Simulation summary

Formula	Symmetry	System	Method	Remark	Result
monoclinic hafnium oxide	#14	(Hᵢ + Mg_Hf) complex, spin-polarized, total moment 1 μB at charge state -2 and 0 μB at charge state -3, not the lowest-energy structure but a metastable one at charge state -2	HISS	one charge is never the lowest (negative U); the pair isn't bound at some charges; one vibration describes it poorly; the carrier changes its orbital on the way; other motions may carry the capture; the host also self-traps holes; such barriers missed their lab check, and real ones can be far lower	Marcus activation energy for hole capture by the defect in charge state -3 0.12 eV
4H-silicon carbide	#186	(V_C + P_C) complex, one C(h) and one C(k) site, total magnetic moment 1 μB in charge state +2 and 0 μB in charge state +1, metastable configuration for charge +2	HISS	such barriers missed their lab check, and real ones can be far lower	electron capture barrier from Marcus theory (initial charge state +2) 1.07 eV; classical h⁺ capture barrier (CCD curve crossing, q_initial = +1) 0.15 eV; Marcus activation energy for hole capture by the defect in charge state +1 0.13 eV
α-quartz SiO2	P3221	Sn on Si's site next to a vacancy of Si, net spin 0 μB at charge -2 and 1 μB at charge -3	DFT (r2SCAN)	the same atoms are lower as another defect; a lower electronic state was found; it has rearranged away from the named sites; one charge is never the lowest (negative U); an unsure charge correction; one vibration describes it poorly; from an extrapolated curve; such barriers missed their lab check, and real ones can be far lower	electron capture barrier from Marcus theory (initial charge state -2) 0.62 eV
diamond cubic silicon	-	(Siᵢ + As_Si) complex, spin magnetic moments of 0 and 1 μB in charge states +3 and +2, respectively	hybrid DFT (HSE06)	one charge is never the lowest (negative U); the pair isn't bound at some charges; such barriers missed their lab check, and real ones can be far lower	electron capture barrier from Marcus theory (initial charge state +3) 0.32 eV; classical h⁺ capture barrier (CCD curve crossing, q_initial = +2) 0.01 eV; Marcus activation energy for hole capture by the defect in charge state +2 0.00 eV
hexagonal lanthanum oxide	#164	C_O center, spin magnetic moments of 2 and 1 μB in charge states +2 and +1, respectively	hybrid DFT (HSE06)	one charge is never the lowest (negative U); such barriers missed their lab check, and real ones can be far lower	electron capture barrier from Marcus theory (initial charge state +2) 0.35 eV
m-zirconia	-	vanadium dopant on a Zr site, spin magnetic moments of 1 and 2 μB in charge states 0 and -1, respectively	hybrid DFT (HSE06)	the carrier changes its orbital on the way; the host also self-traps holes; such barriers missed their lab check, and real ones can be far lower	Marcus activation energy for hole capture by the defect in charge state -1 0.28 eV
α-alumina	-	Moᵢ center, spin magnetic moments of 2 and 3 μB in charge states +4 and +3, respectively	hybrid DFT (HSE06)	the same atoms are lower as another defect; an unsure charge correction; such barriers missed their lab check, and real ones can be far lower	Marcus activation energy for hole capture by the defect in charge state +3 0.02 eV
anatase (titanium dioxide)	-	Cr_Ti center, spin magnetic moments of 2 and 3 μB in charge states 0 and -1, respectively	hybrid DFT (HSE06)	the carrier changes its orbital on the way; the host also self-traps holes; such barriers missed their lab check, and real ones can be far lower	Marcus activation energy for hole capture by the defect in charge state -1 0.11 eV